Simulation summary

Calculations on Sc3ZrC2Sb2 (P3m1) with DFT-r2SCAN yield an ε_2^inter(0.5 eV) of 62, an ε_2^inter(0.75 eV) of 43, an ε_2^inter(1 eV) of 26, an ε_2^inter(1.25 eV) of 20, an ε_2^inter(1.5 eV) of 20 and an ε_2^inter(2 eV) of 13.
With DFT-r2SCAN, we obtain for MgPt6Sb (P4/mmm) an ε_2^inter(0.5 eV) of 19, an ε_2^inter(0.75 eV) of 26, an ε_2^inter(1 eV) of 28, an ε_2^inter(1.25 eV) of 36, an ε_2^inter(1.5 eV) of 38 and an ε_2^inter(2 eV) of 35.
Calculations on Ni3Pt (C2/m) with DFT-r2SCAN yield an ε_2^inter(0.5 eV) of 84, an ε_2^inter(0.75 eV) of 61, an ε_2^inter(1 eV) of 42, an ε_2^inter(1.25 eV) of 37, an ε_2^inter(1.5 eV) of 36 and an ε_2^inter(2 eV) of 22.
With DFT-r2SCAN, we obtain for ThRu3Si2 (P6/mmm) an ε_2^inter(3 eV) of 15 and an ε_2^inter(5 eV) of 7.0.